Calculated properties

| compound | symmetry | system | method | electronic density of states near the Fermi level (within about 0.2 eV) [states/eV per atom] | Fermi velocity averaged over the Fermi surface [10⁵ m/s] |
|---|---|---|---|---|---|
| rhombohedral Ga<sub>2</sub>Ca | R-3m | lattice fixed to that of CaSi<sub>2</sub> | DFT-LDA | 0.822 | 5.035 |